Formula	Symmetry	Case	Theory	Remark	Result
Sc2TeSe	R3m	-	r2SCAN, at 300 K with vibrations	-	volume at 300 K with vibrations by r2SCAN 22.98 Å³ per atom
BiSbTe3	P2/m	-	r2SCAN+rVV10	-	density 6.97 g/cm³; energy above competing phases 0 meV/atom; cohesive energy 2.77 eV/atom
Zn2Zr3O	P4_132	-	r²SCAN	-	shear modulus 73 GPa; Young's modulus 185 GPa
Ba2Ho(BO3)2Cl	P21/m	-	r2SCAN+rVV10	-	electron effective mass 1.06 m_e
Al2Te2Se	Cc	-	r2SCAN+rVV10	-	density 4.31 g/cm³; energy above competing phases 20 meV/atom; cohesive energy 3.70 eV/atom
CeMn2Ge4O12	P4/nbm	-	r²SCAN	-	volume 12.5 Å³/atom
Zn3TeSe2	Cc	P(i) center	the study of a defect in HSE06 (with r2SCAN+rVV10's lattice and size correction)	-	defect's donor level by HSE06, below the conduction-band bottom 1.17 eV; defect's acceptor level by HSE06, above the valence-band top 1.43 eV; defect's deepest level by HSE06, from the nearer band edge 1.10 eV
Zr3C2Bi	P6_3/mmc	(0001) surface	r²SCAN	-	work function 4.68 eV
Ag8PdGe7Si8P24	Cm	-	r²SCAN	-	formation energy -0.08 eV/atom
PdSe2O5	C2/c	-	r2SCAN+rVV10	-	magnetic moment 0.00 μB/atom
Cu2ZnGeTeS3	Cm	(021) surface	r²SCAN	may be polar	surface energy 0.45 J/m2
ZnBa2Si2O7	C2/c	-	r2SCAN+U ΔSCF, scaled to measurement	-	estimated energy of Ce³⁺'s lowest 4f-5d absorption 3.83 eV
NbF4	I4/mmm	(001) surface	r²SCAN	-	ionization potential 6.20 eV
Sn2La5O12	C2/m	-	r²SCAN	-	theoretical band gap 0.00 eV
HgSbP	P3m1	-	r2SCAN+rVV10	-	formation energy 0.12 eV/atom
CsCuO	I4/mmm	(001) surface	r2SCAN+rVV10	-	surface energy 0.35 J/m2
BaGaBO3F2	P6_3/m	K(Ba) center	r2SCAN, against HSE06's band edges	-	defect's acceptor level, above the valence-band top 1.52 eV; defect's deepest level, from the nearer band edge 1.52 eV; peak of the defect's emission 4.18 eV; defect's classical barrier to capture 2.89 eV
BeZrB	P-6m2	(10-11) surface	the study of adsorption in BEEF-vdW (on RPBE's structures)	-	spread of the adsorption energy of H over BEEF-vdW's ensemble 0.09 eV; spread of the adsorption energy of CO over BEEF-vdW's ensemble 0.20 eV; spread of the adsorption energy of H less that of CO over BEEF-vdW's ensemble 0.21 eV
In4IrMg	I4/mcm	-	r²SCAN	-	shear modulus 26 GPa; Young's modulus 71 GPa
Sm5CsTe8	C2/m	-	r2SCAN+rVV10	4f levels left out	theoretical band gap 1.21 eV
MnTiSb	P4/nmm	-	r²SCAN	-	formation energy -0.40 eV/atom
Ta3NaO8	C2/c	-	r²SCAN	-	depth of the self-trapped hole's level 2.04 eV; hole self-trapping energy 0.69 eV; depth of the level of a hole self-trapped on O 2.04 eV
Dy5CsS8	C2/m	-	r2SCAN+rVV10	-	bulk modulus 45 GPa
GaPtZr4	I422	(211) surface	r²SCAN	-	adsorption energy of whole H2O in r2SCAN -1.06 eV